MoF6 adsorbed on the Mo(110) surface precovered with 10.7 × 10^14 Si atoms/cm², supercell area of 1.12 nm² by rev-vdW-DF2 (remark: the surface itself rearranges) => shortest F–Si bond length between adsorbate and surface 1.68 Å, maximum Mo-F bond length within the adsorbate 2.31 Å
second intermediate in the aqueous oxidation of the Si-Sn bond of Si(OH)3-SnH3 (a cluster model of SiGeSn) by peracetic acid, 3 further explicit waters, etchant at 1 mol/L, multistep oxidation; at this point: with the bond broken and a new group on the center by B3LYP-D4/C-PCM => interatomic distance r(Si-Sn) for the bond to the departing group 4.945 Å
the reaction Al(iPr-amd)(CH3)* → Al(CH3)* + iPr-amd* on Cu(111), iPr-amd: N,N'-diisopropylacetamidinate by r²SCAN+rVV10//rev-vdW-DF2 (remark: the same calculation in rev-vdW-DF2 missed its lab check; the saddle has no imaginary mode on a rigid slab) => intrinsic activation energy of the surface step, from the adsorbed reactant 1.17 eV
monoclinic HfO2, P(O) defect, O site in a shell of 3 Hf, mean radius 2.08 Å, charge states +5 and +4 with net moments of 0 μB and 1 μB respectively, the +4 state being metastable by HISS (remark: it has rearranged away from the named sites; one charge is never the lowest (negative U); an unsure charge correction; the host also self-traps holes; such values missed their lab check) => Eem for hole capture at q = +4 (vertical, if radiative) 1.00 eV, E_opt (vertical), hole photoionization to the valence band from charge +5 5.25 eV
fcc Ag bicrystal with substitutional Ga at its Σ5 (310)[001] symmetric tilt boundary, 0 K tensile test normal to the grain boundary with no lateral cell relaxation, one Ga atom for every 0.27 nm² of boundary, 40-site bicrystal model measuring 4.1 Å in its narrowest direction with a boundary every 13 Å, original gauge length for strain taken as the clean bicrystal's length by r²SCAN (remark: not fully relaxed) => centre-to-nearest-nucleus radius of the biggest void at 15% elongation 3.1 Å, largest lateral slip between neighbouring atoms (at 15% strain) 1.6 Å
Ta4N3 in I4/mmm, Ni migration by the vacancy mechanism, an ordered alloy, on Ta's site, paired with a vacancy of Ta by r²SCAN => Bader charge of Ni in the lowest-energy configuration -0.31 e, μ(Ni) in the lowest-energy state 0.0 μB, relaxation volume in the lowest-energy state -4.1 Å³, shortest Ni–N interatomic distance in the most stable configuration 2.41 Å, shortest Ni–Ta interatomic distance in the most stable configuration 2.56 Å
monoclinic Ga2O3, C(O)–H(i), ground-state configuration in each charge state by HSE (remark: not checked against measurements) => lowest eigenvalue of the elastic dipole tensor in charge state +1, with the Fermi level at the VBM (positive for lattice expansion) -1.5 eV, intermediate principal component of the defect elastic dipole in charge state +1, Fermi energy at the valence-band maximum, positive for a defect that expands the host 12.7 eV, highest principal component of the elastic dipole tensor, P_max (charge state +1, Fermi level at the valence band maximum, positive for expansion of the host) 14.9 eV
solid ScF3 in Pm-3m, etch reaction ScF3(s) + TMEDA(g) → ScF3(TMEDA)(g) (TMEDA = tetramethylethylenediamine) by rev-vdW-DF2//r²SCAN+rVV10 (remark: only r2SCAN+rVV10 has a lab check's verdict) => total reaction energy per atom removed 1.11 eV
ZnInGaO4 in R3m, Cr on Ga's site, ordered model, charge +1, 2 unpaired electrons, no free-carrier scattering, 1e20 defects/cm³, averaged over directions by HSE06 (partly with r²SCAN force constants) + T-matrix and Boltzmann transport (remark: the same calculation in r2SCAN missed its lab check on dopants that give free carriers; the defect's scattering is probably a little low; leaves out scattering by the defect's spin or reorientation; the real, disordered material conducts heat much less well) => κL (300 K, defect IFC perturbation only) 24.3 W/m-K
V_O defect in amorphous In-Ga-Zn oxide, In/Ga/Zn = 1/3/6, mean value for oxygen positions surrounded by 1 In, 1 Ga and 2 Zn by r²SCAN (remark: a learned potential made the glass; not checked against measurements) => energy relative to the average O site, charge +2 -0.06 eV
4H-CSi in P63mc, Cu(Si) defect, 4H polytype, charge -2, spin 1/2, on the hexagonal site of Si, about Cs symmetry, nucleus: C with 4 Si at 1.88 to 1.91 Å, 4.75 Å from the atom with the most spin, mean of 2 alike by r²SCAN on HSE06 geometries => net spin within the atom's Voronoi cell 0.039 electrons
solid Yb(C5H5)3, molecular crystal, space group P212121, 4 formula units per primitive cell by rev-vdW-DF2 (remark: this method missed its lab check on differences between like compounds) => ΔZPE of sublimation -3.8 kJ mol⁻¹
gaseous triaz, name: the neutral radical of the 1,3-diisopropyltriazenido ligand by ωB97M-V//ωB97X-D3(BJ) => adiabatic ionization potential 6.58 eV, electron affinity (adiabatic) 1.87 eV
1H-WSe2 monolayer, free-standing, with one top-side Se point vacancy and one Sb atom by rev-vdW-DF2 on r²SCAN+rVV10 geometries (remark: not checked against measurements) => out-of-plane diffusion barrier across the sheet from the top side, from the landing site 6.27 eV, permeation barrier through the sheet from the lower side, relative to the adsorption site where the atom lands 3.20 eV
wet-etch step in which aqueous HF2⁻ breaks the Si-Ge bond of the SiGe cluster model SiH2(OH)-Ge(SiH3)3, 1 M etchant, 3 more waters treated explicitly, associative channel by LC-ωPBE-D3(BJ)/SMD//B3LYP-D4 (remark: this method missed its lab check; the change with temperature is unreliable; rough, as its top isn't a saddle; ωB97M-V's barriers for Ge and SiGe are far above those from measured etch rates) => log10 of the Eyring rate constant per bond (s⁻¹) at 80 °C and 1 M etchant 2.2
Chevrel phase CdMo6S8, r2SCAN lattice parameters and atomic positions by HSE06 + Boltzmann transport with a constant relaxation time (remark: the same calculation in r2SCAN missed its lab check on Hall coefficients for a constant mean free path) => normal Hall coefficient at 295 K (low field along a, negative for n-type conduction) 2.94 ×10⁻¹⁰ m³/C, ordinary Hall resistivity per unit field ρH/B at 295 K for weak B along c (negative for electron-like conduction) -6.98 ×10⁻¹⁰ m³/C, orientationally averaged weak-field ordinary Hall coefficient at 295 K -0.369 ×10⁻¹⁰ m³/C
amorphous oxide with a metal composition of In:Ga:Zn = 1:3:2, Ga atom (bonded to 4 O; 2.43 Å from the defect) at an O vacancy holding one H (charge -1; as H on metal; the missing O was bonded to 3 Ga; nearest metals Ga at 1.4 Å, In at 2.1 Å, Zn at 2.4 Å, Ga at 3.3 Å and Ga at 3.4 Å) by r²SCAN (remark: such values missed their lab check; a learned potential made the glass; metals trap two of the electrons, and in HSE06 such forms are almost never as stable as charge +1; the sign means little, as η is near 1) => NQCC C_Q for Ga-71 20.9 MHz, ηQ 0.93
Pd-site Tl in amorphous Pd78Cu6Si16, site average by PBEsol on r²SCAN geometries (remark: not checked against measurements; a learned potential made the glass) => substitutional defect formation energy (bulk Tl and bulk Pd reservoirs) 0.56 eV
Ir(111) surface with a 1/4 ML (2×2) oxygen overlayer in fcc hollow sites, Cl atom (in ClHSi; bonded to Si, and to Ir of the surface) of reacted SiH2Cl2 (split into ClHSi (on Ir and O), OH (with O from the slab, with no bond to the surface) and Cl (on Ir)), coverage = 0.98/nm2 by r²SCAN ΔSCF on r²SCAN+rVV10 geometries (remark: not checked against measurements; other products may be lower) => Cl 2p3/2 BE shift (after adding the work function of the surface without adsorbates, reference: Cl attached to Si in SiH2Cl2 vapor) -2.07 eV, Cl 2p3/2 initial-state shift vs. Si-bound Cl in SiH2Cl2(g), adsorbate-free surface work function added 1.00 eV, Cl 2p3/2 BE shift due to final-state effects, referenced to Cl bound to Si in SiH2Cl2 vapor (WF of the adsorbate-free surface added to the BE) -3.07 eV
β-Si3N4(0001), bare, reaction Hf(NEtMe)4 → Hf(NEtMe)3* + NEtMe* (dissociative adsorption), 1.50 nm² supercell by RPBE//r²SCAN+rVV10 (remark: not checked against measurements; other bonds change too) => energy of reaction, from isolated reactants to product -1.84 eV
the reaction Mo((CH3)3CN)(NH3)* → Mo((CH3)3CN)* + NH3* on Mo/N-terminated β-Mo2N(001) by optB88-vdW//rev-vdW-DF2 (remark: this method puts whole depositions too far uphill; the program warned about an electronic state) => surface reaction energy ΔE, each adsorbate in its own cell -0.05 eV
tetragonal (P42/nmc) HfO2 with Zn on 9.38% of the cation sites and compensating vacancies on 4.69% of the O sites, stress-free, one quasi-random Hf29Zn3O61 cell by HSE06 on r²SCAN+rVV10 geometries (remark: not checked against measurements; the tetragonal cell is distorted, and is tetragonal only on average) => calculated E_gap (counting any defect levels) 5.76 eV
antiparallel bilayer of MoSi2N4 sliding from AbBcBbA BaAcAaB to AbBcBbA CbBaBbC stacking, stacking notation starts at the bottom, capitals mark anions by r²SCAN+rVV10 => in-plane lattice parameter a constrained to the monolayer value 2.891 Å
the gas-phase reaction MoO2Br2 + cyclo[OSiH2OSiH2OSiH2OSiH2] → MoO2(OSiH2OSiH2OSiH2OSiH2Br)Br, second reactant: a molecular model of a siloxane ring of four Si; surface modeled: silica by PBE0-D3(BJ)//ωB97X-D3(BJ) (remark: not checked against measurements) => enthalpy barrier at 298 K with respect to the free reactants on the singlet potential energy surface 82.9 kJ mol⁻¹
(Al,Nb)-codoped HfO2 in the non-polar Pbcn phase, with Al on 12.5% and Nb on 12.5% of cation sites, σ = 0, single SQS configuration, Hf24Al4Nb4O64 by r²SCAN+rVV10 (remark: not checked against measurements) => calculated E_gap (counting any defect levels) 3.71 eV
amorphous indium-zinc oxide (1:1 In:Zn), O atom (bonded to 4 Zn; 2.82 Å from the defect) at an O vacancy (charge 0; the missing O was bonded to 1 In and 3 Zn; nearest metals Zn at 1.5 Å, Zn at 1.7 Å, Zn at 1.7 Å, Zn at 2.7 Å and In at 3.0 Å) by HSE06 on r²SCAN geometries (remark: such values missed their lab check; a learned potential made the glass; it may ionize in a larger cell; includes a lasting rearrangement of the glass) => oxygen-17 quadrupolar coupling C_Q -2.02 MHz
dimerized Si(100) (2×1) with a monolayer of F, one on each dimer atom, surface Si atom (bonded to F and 2 Si, and to O of the adsorbate; 1.4 Å below the adsorbate-free surface's top heavy atom) beside reacted CoCp(CO)2 (inserted into a surface Si-Si bond), coverage = 0.85/nm2 by r²SCAN ΔSCF on r²SCAN+rVV10 geometries (remark: its lab check passed, but had no case like this; other products may be lower) => Si 2p3/2 XPS peak position on a binding-energy scale zeroed at the adsorbate-free surface's vacuum level and calibrated with one measured line 107.47 eV, Si 2p3/2 core-level shift with respect to the substrate line 1.93 eV, ΔBE_initial(Si 2p3/2) vs. substrate peak 1.18 eV, Si 2p3/2 final-state shift vs. the substrate line 0.75 eV
clean TiO2 anatase (101), ordered monolayer of the carboxylic acid C11H5F17O2 (R-COOH → RCOO* + H*, R = 1H,1H,2H,2H-perfluorodecyl, H* on a surface anion), Γ = 2.58 molecules nm⁻², 1/cell by rev-vdW-DF2 (remark: not checked against measurements) => grafting energy per molecule from the vapour onto the ungrafted surface (favourable when negative) -1.99 eV, monolayer formation energy per unit area from the uncoated surface and the gas (negative if favourable) -5.1 eV/nm²
hydrogenated amorphous silicon carbide (SiC:H) with 42% H (modelled as Si40C44H60), one N2 molecule, at one cell's bottleneck, centred 1.63 Å from the nearest atom of the undisturbed glass, closest contact N to H 2.06 Å by r²SCAN+rVV10 (remark: the glass is a bond-switching model; the top is approximate, as no saddle converged) => distance covered in the barrier-crossing hop 4.4 Å, net displacement of the most displaced host atom in the barrier-crossing event 0.5 Å, Em of that single hop from its higher-energy site (coarser settings) 0.49 eV, migration energy Em for that individual jump from its deeper side, computed with coarser settings 0.77 eV
bare amorphous Al2O3, MoO2Cl2 adsorbed on a full inhibitor layer of (dimethylamino)trimethylsilane (bound by SiMe3(NMe2) → SiC4H12N* + CH3*; 0.9 per nm²), 1.11 nm² cell, gas at 10 Pa by transition-state theory on rev-vdW-DF2//r²SCAN+rVV10 (remark: not checked against measurements; one patch of a glass that a learned potential made; with estimated vibrations) => common logarithm of the fraction of sites occupied by the intact molecule at equilibrium at 400 °C, disregarding reactions -3.9
lanthanum substituted on the hafnium site at the 180° domain wall on (110) in ferroelectric Pca2_1 Hf0.5Zr0.5O2, with the tetragonal pattern reversed and the polar layers in register, cations ordered in planes that alternate along c, charge -1, defect at (0, 0, 0) of the non-polar parent's cell, one defect per 74 Å² of wall by r²SCAN+rVV10 (remark: not checked against measurements; the wall slides freely from some places; the wall is held partway through a step, so it depends on the defects' spacing; uncorrected for its images' field, which can attract the wall) => defect binding energy at the domain wall, where positive values favor binding 0.140 eV
W in Im-3m, In solute atom at an W lattice site, coherent TB on (112), by PBEsol on r²SCAN geometries (remark: not checked against measurements) => ΔE_seg (site adjacent to the fault plane, nearest position, negative = segregation favored) -0.146 eV, segregation energy at the lowest-energy site near the fault (negative = bound) -0.330 eV